Compound	Space group	System	Theory	Remark	Isotropic ¹⁹⁹Hg hyperfine coupling a [MHz]	Axial ¹⁹⁹Hg hyperfine coupling b (A∥ = a + 2b) [MHz]
cubic carbon	Fd3̄m	substitutional mercury atom, charge -1, spin 1/2, about C3v symmetry, nucleus: Hg with 4 C at 1.92 to 1.96 Å, part of the defect, 1.96 Å from the atom with the most spin	HSE06 hybrid DFT	the isotropic part lacks core polarization	-749	349
zinc-blende SiGe	F-43m	Hg on Si's site, an ordered alloy, charge 0, spin 1, about C3v symmetry, nucleus: Hg with 4 Ge at 2.49 to 2.59 Å, part of the defect, 2.59 Å from the atom with the most spin	PBEsol on HSE06 geometries	the ground state is unsure; the isotropic part lacks core polarization	-113	-47.1